First-principles data

## cubic IrAgZnGa (F-43m)
r2SCAN results
remark: without LO-TO splitting
highest Γ-point phonon frequency: 173 cm^-1

## BaTiP2 (P4/nmm)
PET-OMat-S (machine-learned potential) results
remark: without LO-TO splitting
highest Γ-point phonon frequency: 434 cm^-1

## cubic WAg (Pm-3m), at 3 GPa
EAM (force field) results
remark: without LO-TO splitting
highest Γ-point phonon frequency: 197 cm^-1

## monoclinic Ru2Nb2C3 (C2/m)
MACE-MPA-0 (machine-learned potential) results
remark: without LO-TO splitting
highest Γ-point phonon frequency: 566 cm^-1

## CsGeBiCl6 (P312)
PBEsol results
remark: without LO-TO splitting
highest Γ-point phonon frequency: 242 cm^-1

## tetragonal BaPd3Ge (I4mm)
PET-MAD-S 1.6 (machine-learned potential) results
remark: without LO-TO splitting
highest Γ-point phonon frequency: 228 cm^-1

## K9NTe3 (Pm-3m)
PET-MAD-S 1.6 (machine-learned potential) results
remark: without LO-TO splitting
highest Γ-point phonon frequency: 208 cm^-1

## trigonal Cd3Hg2ZnTe6 (P3m1)
PBEsol results
remark: without LO-TO splitting
highest Γ-point phonon frequency: 180 cm^-1